DFT results

Compound & Space group & System & Method & Result \\
\hline
lead bismuth niobium oxide (Pb₂BiNbO₆) & No. 123 & - & DFT-PBEsol & density of states within about 0.2 eV of the Fermi level 0.213 states/eV per atom \\
Mn₆SnGeC₂ & No. 123 & +1% uniaxial deformation along [001] & SevenNet-0 (machine-learned potential) & volume 11 Å³/atom \\